| Compound | Space group | Case | Method | Maximum power factor divided by relaxation time at 300 K [×10¹⁰ W/(m K² s)] | Maximum power factor divided by relaxation time at 600 K [×10¹⁰ W/(m K² s)] | Maximum power factor divided by relaxation time at 900 K [×10¹⁰ W/(m K² s)] |
|---|---|---|---|---|---|---|
| PtMgY2O6 | P2_1/c | electron transport | r2SCAN + SOC | 13 | 23 | 24 |